First-principles data

r2SCAN+rVV10//rev-vdW-DF2 gives cleavage of hydrogen from surface-bound C₂H₅, with C₂H₄ and H both staying adsorbed, on Ni₂Al₃(101̄1) terminated by aluminum (remark: the same calculation in rev-vdW-DF2 missed its lab check) a forward barrier E_a,fwd, referenced to the adsorbed reactant of 1.35 eV.
RPBE//rev-vdW-DF2 gives the dissociation of adsorbed HfI₂ into adsorbed HfI and I on the Hf/N-terminated HfN(100) surface (remark: the saddle has no imaginary mode on a rigid slab) a forward barrier E_a,fwd, referenced to the adsorbed reactant of 0.77 eV.
optB88-vdW//rev-vdW-DF2 predicts that *SiH₃N(CH₃)₂ decomposition to *N(CH₃)₂ + *SiH₃ over the Si-terminated (110) facet of Mo₃Si already covered by 8.9 Cl adatoms per nm² (supercell area of 1.35 nm²) (remark: the same calculation in rev-vdW-DF2 missed its lab check on clean surfaces' barriers; the surface itself rearranges; the layer rearranges into a higher form than its reference, and a lower one may exist) has a forward barrier E_a,fwd, referenced to the adsorbed reactant of 3.11 eV and a saddle-point energy with respect to the gaseous reactant of 2.57 eV.
optB88-vdW//rev-vdW-DF2 gives the reaction CH3CH(CH3)OH* → CH3CH(CH2)OH* + H* on Ru(0001) precovered with 2.0 CH2CHCHCH2 per nm² (1.02 nm² cell) (remark: the same calculation in rev-vdW-DF2 missed its lab check on clean surfaces' barriers) a forward barrier E_a,fwd, referenced to the adsorbed reactant of 0.89 eV and a transition-state energy relative to that on the clean surface, both referenced to the gas phase of 0.31 eV.
optB88-vdW//rev-vdW-DF2 gives the reaction Cu(hfac)(cod)* → Cu(cyclo[CH2CH2CHCHCH2CHCHCH])(hfac)* + H* on Al-terminated θ-CuAl2(001) precovered with 15.9 Al per nm² (1.83 nm² cell, cod: 1,5-cyclooctadiene, hfac: hexafluoroacetylacetonate) (remark: the same calculation in rev-vdW-DF2 missed its lab check on clean surfaces' barriers; the surface itself rearranges) a forward barrier E_a,fwd, referenced to the adsorbed reactant of 1.56 eV.
RPBE//rev-vdW-DF2 predicts that the reaction Ni(EtCp)2* → Ni(EtCp)* + (EtCp)* on Al/Ni-terminated NiAl(110) precovered with 1.8 CH3CH(CH2)CH3 per nm² (supercell area of 1.64 nm²) (remark: DFT didn't follow the whole path; the reactant is unbound in this method, so this means little) has a forward barrier E_a,fwd, referenced to the adsorbed reactant of 1.36 eV.
optB88-vdW//rev-vdW-DF2 gives the dissociation of SiBr₂I* into SiBr₂* and I* on the Si-terminated HfSi(210) surface (lattice parameters b < c < a) (remark: the same calculation in rev-vdW-DF2 missed its lab check) a forward barrier E_a,fwd, referenced to the adsorbed reactant of 0.04 eV.
optB88-vdW//rev-vdW-DF2 predicts that the reaction Ru(tmm)(CO)3* → Ru(tmm)(CO)2* + CO* on Al-terminated RuAl(100) precovered with 6.2 CH3 per nm² (1.61 nm² cell, tmm: trimethylenemethane) (remark: the same calculation in rev-vdW-DF2 missed its lab check on clean surfaces' barriers; DFT didn't follow the whole path) has a forward barrier E_a,fwd, referenced to the adsorbed reactant of 1.54 eV, a saddle-point energy with respect to the gaseous reactant of 0.71 eV and a transition-state energy relative to that on the clean surface, both referenced to the gas phase of 1.96 eV.
rev-vdW-DF2 gives the reaction N2H4* → 2 NH2* on Mo(321) precovered with 2.7 CH2CHCH2 per nm² (1.11 nm² cell) (remark: this method missed its lab check on clean surfaces' barriers; the layer rearranges into a higher form than its reference, and a lower one may exist) a forward barrier E_a,fwd, referenced to the adsorbed reactant of 0.11 eV.
optB88-vdW//rev-vdW-DF2 predicts that the reaction CH3CHCHC* → CH3CCHC* + H* on Rh(100) (remark: the same calculation in rev-vdW-DF2 missed its lab check) has a forward barrier E_a,fwd, referenced to the adsorbed reactant of 0.79 eV.
optB88-vdW//rev-vdW-DF2 gives cleavage of iodine from surface-bound SiI₃CH₃, with SiI₂CH₃ and I both staying adsorbed, on Mo₅Si₃(110) terminated by silicon (remark: the same calculation in rev-vdW-DF2 missed its lab check; DFT didn't follow the whole path) a forward barrier E_a,fwd, referenced to the adsorbed reactant of 0.13 eV and a saddle-point energy with respect to the gaseous reactant of -0.79 eV.
optB88-vdW//rev-vdW-DF2 predicts that the reaction CH3CH(CH3)OH* → CH3C(CH3)OH* + H* on Ir(111) precovered with 2.9 CH2CHCH2 per nm² (1.03 nm² cell) (remark: the same calculation in rev-vdW-DF2 missed its lab check on clean surfaces' barriers; the layer rearranges into a higher form than its reference, and a lower one may exist) has a forward barrier E_a,fwd, referenced to the adsorbed reactant of 1.15 eV, a saddle-point energy with respect to the gaseous reactant of 0.55 eV and a transition-state energy relative to that on the clean surface, both referenced to the gas phase of 0.61 eV.